Simulation summary

r²SCAN predicts that Pu2Ni3Si [#194] has a root-mean-square Fermi velocity of 1.40 10⁵ m/s, a plasma frequency along a of 1.46 eV, a plasma frequency along b of 1.46 eV and a plasma frequency along c of 1.83 eV.